crystal & symmetry & case & method & remark & result \\
\hline
bare Al(111) & - & N atom (bonded to O and N) of intact adsorbed N2O, coverage 0.91 per nm² & r²SCAN+rVV10 & at best metastable, as a reacted form is lower & bonded N–O distance 1.31 Å; r(N-N) 1.34 Å; height relative to the topmost heavy atom of the surface before adsorption 2.3 Å \\
hydroxylated monoclinic HfO2(-111) surface (2.3 terminal OH/nm², 2.3 bridging OH/nm²) & - & N atom (bonded to O and Co) of intact adsorbed Co(CO)3(NO), surface coverage 0.76 nm⁻² & r²SCAN+rVV10 & a bond of the surface opens & bonded N–O distance 1.20 Å; bonded N–Co distance 1.63 Å; height relative to the topmost heavy atom of the surface before adsorption 1.1 Å \\
HfZrO4 (HZO) & Pc & N_O center, orthorhombic (polar), (001) planes occupied alternately by Hf and Zr, defect charge +2, O site with CN = 3, C1 local symmetry & PBEsol at r²SCAN's lattice & - & N–O bond length at the defect 1.388 Å \\
θ-aluminum oxide & C2/m & (V_Al–N_O) defect complex, O site with CN = 3, q = 0, Cs defect geometry & r2SCAN & - & N–O bond length at the defect 1.280 Å; total spin moment m_spin 2 μ_B \\